DFT results

When AlB2-type TiB2 [P6/mmm] (-3% biaxial strain in the (0001) plane) is calculated with DFT-PBEsol, the product of resistivity and electron mean free path along the c direction is 24.19 10⁻¹⁶ Ω m², the strain energy is 34.81 meV atom⁻¹ and the avg. in-plane stress (+ = tension) is -23.42 GPa.
We ran DFT-r2SCAN on CN2NbTi2 [I4/mmm, tetragonal] (at the lattice parameters of Ti2HfCN2) and found that its product of resistivity and electron mean free path along the c direction is 16.70 10⁻¹⁶ Ω m².
We ran DFT-r2SCAN on YSi2 [R-3m] (on the lattice of CaSi2) and found that its product of resistivity and electron mean free path along the c direction is 27.35 10⁻¹⁶ Ω m².
When Al2CuTi [P3m1, trigonal] is calculated with DFT-PBEsol, the product of resistivity and electron mean free path along the c direction is 17.08 10⁻¹⁶ Ω m².
When nickeline (AsNi) (+2% (0001) biaxial strain, out-of-plane dimension fixed) is calculated with DFT-PBEsol, the product of resistivity and electron mean free path along the c direction is 8.013 10⁻¹⁶ Ω m², the strain energy is 11.36 meV atom⁻¹ and the avg. in-plane stress (+ = tension) is 6.125 GPa.
When GeHf2 [I4/mcm, tetragonal] (biaxially strained by +0.75% in the (001) plane) is calculated with DFT-PBEsol, the product of resistivity and electron mean free path along the c direction is 10.29 10⁻¹⁶ Ω m², the strain energy is 2.019 meV atom⁻¹ and the avg. in-plane stress (+ = tension) is 2.180 GPa.
When rutile-type IrO2 is calculated with DFT-PBEsol, the product of resistivity and electron mean free path along the c direction is 15.36 10⁻¹⁶ Ω m².
When AgCuAl2 [P3m1] is calculated with DFT-r2SCAN, the product of resistivity and electron mean free path along the c direction is 12.64 10⁻¹⁶ Ω m².
When C2HfZr [P-6m2, hexagonal] is calculated with DFT-PBEsol, the product of resistivity and electron mean free path along the c direction is 16.98 10⁻¹⁶ Ω m².
When rock-salt HfC [Fm-3m] (-3% uniaxial strain along [001]) is calculated with DFT-PBE, the product of resistivity and electron mean free path along the c direction is 28.03 10⁻¹⁶ Ω m², the strain energy is 18.48 meV atom⁻¹ and the σ (uniaxial, tension positive) is -16.61 GPa.
When AsNbSi [P4/nmm, tetragonal] (under 6 GPa pressure) is calculated with DFT-PBEsol, the product of resistivity and electron mean free path along the c direction is 42.28 10⁻¹⁶ Ω m².
When Al2Ga2Sr [P-3m1, trigonal] is calculated with DFT-PBEsol, the product of resistivity and electron mean free path along the c direction is 19.40 10⁻¹⁶ Ω m².
When rutile-type O2Os (+3% (001) biaxial strain, out-of-plane dimension fixed) is calculated with DFT-r2SCAN, the product of resistivity and electron mean free path along the c direction is 19.11 10⁻¹⁶ Ω m², the strain energy is 35.27 meV atom⁻¹ and the avg. in-plane stress (+ = tension) is 16.66 GPa.
We ran DFT-PBEsol on PtCuAl3 [P3m1] and found that its product of resistivity and electron mean free path along the c direction is 19.39 10⁻¹⁶ Ω m².
We ran DFT-r2SCAN on hexagonal B2Hf (under 10 GPa pressure) and found that its product of resistivity and electron mean free path along the c direction is 22.89 10⁻¹⁶ Ω m².
When Si2N [P42/mnm] is calculated with DFT-r2SCAN, the product of resistivity and electron mean free path along the c direction is 11.53 10⁻¹⁶ Ω m².
We ran DFT-r2SCAN on AuGeLu [P6_3mc, hexagonal] (under 12 GPa pressure) and found that its product of resistivity and electron mean free path along the c direction is 134.1 10⁻¹⁶ Ω m².
We ran DFT-r2SCAN on CuRuTi2 [P4mm, tetragonal] and found that its product of resistivity and electron mean free path along the c direction is 9.378 10⁻¹⁶ Ω m².
When Ag2H [P-3m1] is calculated with DFT-PBEsol, the product of resistivity and electron mean free path along the c direction is 10.74 10⁻¹⁶ Ω m².
We ran DFT-r2SCAN on CNZr2 [P4/mmm, tetragonal] ((1,1) superlattice) and found that its product of resistivity and electron mean free path along the c direction is 10.86 10⁻¹⁶ Ω m².
We ran DFT-r2SCAN on Al3Pt2 [P-3m1, trigonal] (under 10 GPa pressure) and found that its product of resistivity and electron mean free path along the c direction is 27.73 10⁻¹⁶ Ω m².
When NaCdSi [P4/nmm] is calculated with DFT-r2SCAN, the product of resistivity and electron mean free path along the c direction is 46.87 10⁻¹⁶ Ω m².
When C3Ta2Ti [I4/mmm, tetragonal] is calculated with DFT-r2SCAN, the product of resistivity and electron mean free path along the c direction is 8.637 10⁻¹⁶ Ω m².
When GaZr2 [I4/mcm, tetragonal] (at the lattice parameters of Zr2Ni) is calculated with DFT-r2SCAN, the product of resistivity and electron mean free path along the c direction is 9.466 10⁻¹⁶ Ω m².